Within MACE-MPA-0 (machine-learned potential), Ba₃Mn₂FeO₉ in #156 (remark: doubtful) is found to have a single-crystal elastic constant C44 of 63.34 GPa, a Poisson's ratio (Voigt–Reuss–Hill average) of 0.245, a polycrystalline longitudinal sound velocity of 5.820 km/s, a shear sound speed (polycrystalline) of 3.381 km/s and a Debye temperature from elastic constants of 474.9 K.
Within PET-OMat-S (machine-learned potential), CrTi5MoN7 in R3m is found to have a single-crystal elastic constant C44 of 155.9 GPa, a Poisson's ratio (Voigt–Reuss–Hill average) of 0.292, a polycrystalline longitudinal sound velocity of 8.638 km/s, a shear sound speed (polycrystalline) of 4.678 km/s and a Debye temperature from elastic constants of 732.4 K.
Within r2SCAN, Ag₃TlTiS₄ in #215 is found to have a single-crystal elastic constant C44 of 1.40 GPa, a Poisson's ratio (Voigt–Reuss–Hill average) of 0.441, a polycrystalline longitudinal sound velocity of 2.972 km/s, a shear sound speed (polycrystalline) of 0.968 km/s and a Debye temperature from elastic constants of 110.9 K.
Y₂CuAl in #123 was studied in PET-OMat-S (machine-learned potential), where its single-crystal elastic constant C44 equals 47.24 GPa, its Poisson's ratio (Voigt–Reuss–Hill average) equals 0.282, its polycrystalline longitudinal sound velocity equals 4.626 km/s, its shear sound speed (polycrystalline) equals 2.550 km/s and its Debye temperature from elastic constants equals 300.7 K.